DFT results

Within DFT-LDA, a neutral N vacancy in InAlNSb (R3m) (28-atom cell, from the pure elements) is found to have an E_form of 0.22 eV.
Within optB86b-vdW, a neutral vacant Zr site (VZr) in ordered Zr0.5Ti0.5N (R-3m) (32-atom cell, from the pure elements) (remark: doubtful: it includes the strain energy of another functional's geometry) is found to have an E_form of 2.93 eV.
Within EAM (force field), a neutral Ag vacancy (VAg) in hcp Ag (P6_3/mmc) (36-atom cell, from the pure elements) is found to have an E_form of 0.97 eV. In the lab, Ag (fcc, Fm-3m) shows a vacancy formation energy of 1.1 eV.
Within PBE+D3(BJ), a neutral S-on-Mo antisite (SMo) (next to 6 S) in W2Mo2S7Se (Pm) (24-atom cell, from the pure elements) is found to have an E_form of 5.81 eV.
Within GGA-PBE, a neutral vacant Ti site (VTi) (site 2 of 2) in ordered TiSi0.5Ge0.5 (Pmmm) (under -1.2% of biaxial strain in the (100) plane (on the ordered crystal's own axes), 32-atom cell, from the pure elements) is found to have an E_form of 1.74 eV.
A neutral W-on-S antisite (WS) (site 5 of 6) in TaWMoS6 (Cm) (27-atom cell, from the pure elements) was studied in optB88-vdW (remark: doubtful: it includes the strain energy of another functional's geometry), where its E_form equals 5.06 eV.
A neutral vacant Ti site (VTi) (site 3 of 3) in ordered Hf0.25Ti0.75Si (Pm) (32-atom cell, from the pure elements) was studied in PET-OMAD-S (machine-learned potential), where its E_form equals 3.21 eV.
A neutral Pb-on-Pt antisite (site 3 of 4) in Pt10HgPbSi2 (Pmmm) (28-atom cell, from the pure elements) was studied in SevenNet-l3i5 (machine-learned potential), where its E_form equals 0.81 eV.
A neutral Te-on-S antisite (TeS) in Cd3SSeTe (P3m1) (under -1.5% of biaxial strain in the (0001) plane (on the ordered crystal's own axes), 24-atom cell, from the pure elements) was studied in PBEsol+D3(BJ) (remark: doubtful: it includes the strain energy of another functional's geometry), where its E_form equals 0.61 eV.
Within r²SCAN, a neutral S vacancy (site 3 of 3) in Cd8S7Se (Cmmm) (32-atom cell, from the pure elements) is found to have an E_form of 2.64 eV.
A neutral native Se interstitial (Se_{i}) in Rb2Li2SeS (P2_1/m) (24-atom cell, from the pure elements) was studied in GGA-PBEsol, where its E_form equals 1.03 eV.
A neutral Nb-on-Hf antisite in HfNb2CN2 (P-3m1) (24-atom cell, from the pure elements) was studied in GGA-PBEsol, where its E_form equals 1.51 eV.
Within GGA-PBEsol, a neutral vacant Zn site (VZn) in LaTh3Zn2 (Fmm2) (24-atom cell, from the pure elements) is found to have an E_form of 1.26 eV.
A neutral Ge-on-Si antisite (site 1 of 2) in GeSi3O8 (Cmmm) (24-atom cell, from the pure elements) was studied in GGA-PBE, where its E_form equals 3.24 eV.
Within PBE+D3, a neutral Sb-on-Ga antisite in GaAl2Sb3 (P3m1) (24-atom cell, from the pure elements) (remark: doubtful: it includes the strain energy of another functional's geometry) is found to have an E_form of 1.78 eV.
Within vdW-DF-cx, a neutral H interstitial (H_{i}) in NbMoSe4 (P-3m1) (36-atom cell, from the pure elements) (remark: doubtful: it includes the strain energy of another functional's geometry) is found to have an E_form of 0.73 eV.
A neutral N vacancy (site 3 of 6) in InAl5N6 (P3m1) (48-atom cell, from the pure elements) was studied in GGA-PBEsol, where its E_form equals 5.27 eV.
Within PBE+D3(BJ), a neutral vacant S site (VS) in beta-GaS (P6_3/mmc) (under +1% of biaxial strain in the (0001) plane, 32-atom cell, Ga-rich) is found to have an E_form of 1.72 eV.
Within r²SCAN, a neutral vacant Al site (VAl) (site 1 of 3) in ScGa2Al3N6 (Cm) (36-atom cell, from the pure elements) (remark: doubtful: it includes the strain energy of another functional's geometry) is found to have an E_form of 9.51 eV.
Within PET-MAD-S 1.6 (machine-learned potential), a neutral W-on-Nb antisite in a sheet of NbWS4 (36-atom cell, from the pure elements) is found to have an E_form of 0.72 eV.
A neutral vacant Sb site (VSb) (next to 3 Se and 3 Te) in a sheet of GeSb2SeTe3 (28-atom cell, from the pure elements) was studied in MACE-MPA-0 (machine-learned potential), where its E_form equals 0.60 eV.
Within DFT-LDA, a neutral vacant Se site (VSe) (site 1 of 4) in ordered W0.75Mo0.25Se2 (P-6m2) (36-atom cell, from the pure elements) (remark: doubtful: it includes the strain energy of another functional's geometry) is found to have an E_form of 3.25 eV.
Within PBE+D3(BJ), a neutral vacant S site (VS) (site 1 of 4) in ordered W0.75Mo0.25S2 (P-6m2) (48-atom cell, from the pure elements) is found to have an E_form of 3.45 eV.
A neutral vacant Ta site (VTa) in HfTaC2 (R-3m) (28-atom cell, from the pure elements) was studied in GGA-PBEsol, where its E_form equals 6.62 eV.
Within rev-vdW-DF2, a neutral vacant Si site (VSi) (next to 2 Ge and 2 Si) in GeSi5 (Imm2) (30-atom cell, Si-rich) (remark: doubtful: it includes the strain energy of another functional's geometry) is found to have an E_form of 2.89 eV.
Within SevenNet-l3i5 (machine-learned potential), a neutral C interstitial in TiAl2 (Cmmm) (36-atom cell, Ti-rich) is found to have an E_form of -0.07 eV.
Within SevenNet-0 (machine-learned potential), a neutral P vacancy in WP (P-6m2) (36-atom cell, W-rich) is found to have an E_form of 1.28 eV.
A neutral As-on-Al antisite (AsAl) in AlBAs2 (P-4m2) (32-atom cell, from the pure elements) was studied in rev-vdW-DF2 (remark: doubtful: it includes the strain energy of another functional's geometry), where its E_form equals 2.38 eV.
A neutral vacant O site (VO) (site 1 of 2) in trirutile CoTa2O6 (36-atom cell, from the pure elements) was studied in GGA-PBEsol, where its E_form equals 4.70 eV.
A neutral vacant Zn site (VZn) (site 2 of 3) in ordered Mg0.25Zn0.75O (Pm) (32-atom cell, from the pure elements) was studied in GGA-PBEsol, where its E_form equals 5.85 eV.
Within r²SCAN, a neutral vacant Cu site (VCu) (10-fold site) in Ir2AgCu2Al5 (Cm) (30-atom cell, from the pure elements) (remark: doubtful: it includes the strain energy of another functional's geometry) is found to have an E_form of 1.24 eV.
A neutral vacant Rh site (VRh) in alpha-Rh2O3 (40-atom cell, O-rich) was studied in SevenNet-l3i5+D3(BJ) (machine-learned potential), where its E_form equals -0.34 eV.